Calculated properties

Compound	Space group	Case	Functional	Energy difference ΔE with respect to the unstrained lattice [meV atom⁻¹]	Average in-plane stress (tensile positive) [GPa]
ZrSe2 (zirconium(IV) selenide)	R-3m, rhombohedral	+1.5% biaxial strain in the (0001) plane	rev-vdW-DF2	4.256	1.764